Mg4CdZnO6 (P2/m) by DFT (PBEsol) => static k value 17.1
ordered Mg$_{0.5}$Cd$_{0.5}$S$_{0.25}$Se$_{0.5}$Te$_{0.25}$ (Amm2) by DFT (r2SCAN) => static k value 8.4
ordered Hg$_{0.2}$Zn$_{0.8}$S (I-4m2) by r2SCAN+D4 => static k value 11.8
Cd2Sc3InO8 (R-3m), -3.6% biaxial strain in the (0001) plane, other dimensions held by r2SCAN+D3(BJ) => static k value 11.7
MgAgAsO$_4$ (Cmcm) by r2SCAN+D3(BJ) => static k value 11.2
Ba$_4$PoTe$_3$ (Pm-3m), under biaxial strain of +2.4% in the (001) plane by DFT (r2SCAN) => static k value 13.0
InGaAl4P2As4 (Cm), +3% biaxial strain in the (100) plane by DFT (r2SCAN) => static k value 11.6
FrRbK2OCl2 (I4mm) by DFT (PBEsol) (remark: doubtful) => static k value 12.3